Calculated properties

FeTlAs [P4/mmm] by PBE => mass per unit volume 8.46 g/cm^3, E_compound − E_competing phases 121 meV atom⁻¹, cohesive energy Ec 3.32 eV per atom, DOS at the Fermi level 0.81 per eV per atom